{"compound": "hexagonal Ta5N6", "space_group": "P63/mcm", "system": "O_i diffusion", "method": "RPBE on rescaled r2SCAN geometries", "remark": "not checked against measurements; the real crystal is probably full of vacancies, unlike this ideal one; a lower path may have been missed", "migration barrier for diffusion in three dimensions (without zero-point energy) [eV]": 2.27, "migration barrier for diffusion in three dimensions (with zero-point energy from r2SCAN) [eV]": 2.26}
{"compound": "cubic OsAl", "space_group": "Pm-3m", "system": "Ar_i diffusion", "method": "RPBE on rescaled r2SCAN geometries", "remark": "not checked against measurements; the small cell strains the interstitial, raising its energy; the small cell strains the saddle, raising its energy", "migration barrier for diffusion in three dimensions (without zero-point energy) [eV]": 0.52, "migration barrier for diffusion in three dimensions (with zero-point energy from r2SCAN) [eV]": 0.51}